Calculated properties

Within DD-PBE0 on HSE06 geometries, the Oᵢ-W_{Hf} associate in monoclinic HfO₂ (#14) (charge +1, spin 1/2, about C1 symmetry, nucleus: O with 3 Hf at 2.05 to 2.11 Å, 4.35 Å from the atom with the most spin) (remark: this charge is never the stable one; the sign means little, as η is near 1) is found to have a ¹⁷O nuclear quadrupole coupling e²Qq/h of 0.87 MHz. Within r²SCAN on HSE06 geometries, the Y_{Zr}-F_{O} associate in ordered Hf₀.₅Zr₀.₅O₂ (#7) (polar orthorhombic phase, Hf and Zr in alternate (001) planes, charge -1, spin 1/2, on the O site with 1 Hf and 2 Zr at a mean 2.11 Å, about C1 symmetry, nucleus: O with 2 Hf at 2.14 to 2.18 Å and 2 Zr at 2.14 to 2.18 Å, 2.18 Å from the atom with the most spin) (remark: this charge is never the stable one) is found to have a ¹⁷O nuclear quadrupole coupling e²Qq/h of -0.86 MHz and a Voronoi spin population of the atom of 0.075 electrons.